Simulation summary

crystal & system & method & remark & ⟨d⟩ of the stretching bonds [Å] \\
\hline
α-cristobalite SiO$_2$(101) surface with 4.9 single silanol groups per nm² & band of the O-H stretch of hydrogen-bonded OH bonded to Si (one mode per cell) at the reacting site after the step B-O-H* + Hf(NMe2)4 → B-O-Hf(NMe2)3* + HNMe2 (earlier: BCl3 binds at O-H and loses Cl as HCl, then H2O replaces the grafted group's Cl with OH, releasing HCl (twice)), 1.6 nm² per periodic cell & rev-vdW-DF2 & the product may have lower forms & 0.991 \\